First-principles data

adsorbate-free Mo (110) facet, F atom (bonded to C, and to Mo of the surface; one of 2 alike) of intact adsorbed CF2, adsorption density 0.89 nm⁻²; RPBE ΔSCF on r²SCAN+rVV10 geometries (remark: not checked against measurements; at best metastable, as a reacted form is lower); F 1s BE shift (after adding the work function of the surface without adsorbates, reference: F attached to C in CF2 vapor) -4.89 eV
2×1-reconstructed Si(100) slab with both atoms of every dimer singly F-terminated, F atom (in CF2; bonded to C; one of 2 alike) of reacted CF2 (inserted into a surface Si-Si bond), adsorption density 0.85 nm⁻²; r²SCAN ΔSCF on r²SCAN+rVV10 geometries (remark: not checked against measurements; other products may be lower); EB(F 1s) − EB(F 1s, F bonded to C in CF2 gas) -3.37 eV; F 1s BE shift, initial-state part (reference: F bonded to C in gas-phase CF2) -0.61 eV; electronic relaxation part of the fluorine 1s XPS shift, referenced to F attached to C in CF2 vapour -2.76 eV